Task: estimate the PBEsol on HSE06 geometries result for Mo on Zn's site in wurtzite ZnO (space group P63mc) (charge +2, spin 1, about C3v symmetry, nucleus: Mo with 5 O at 1.91 to 2.19 Å, part of the defect and with the most spin) (remark: transition-metal guests' couplings missed their lab check; the orbital term is left out, and may be large).
Answer: isotropic ⁹⁵Mo hyperfine coupling a 60.5 MHz and molybdenum-95 axial hyperfine coupling b (A∥ = a + 2b) -14.9 MHz